Simulation summary

With GW (G₀W₀@PBE), we obtain for zincblende Si0.5Ge0.5 a calculated band gap of 1.04 eV. Measurements on Si0.5Ge0.5 (alloy, amorphous) find an optical gap of 1.45 eV (film, hydrogenated a-Si,Ge:H, about 50 at.% Ge, glow discharge, Tauc plot).
With DFT-PBE, we obtain for Ge4C (C2/m) a calculated band gap of 0.00 eV.